Computed values

* Sc4SbTe3 (space group Cmmm, orthorhombic): r²SCAN+rVV10 bandgap calculated with spin–orbit coupling (SOC) 0.00 eV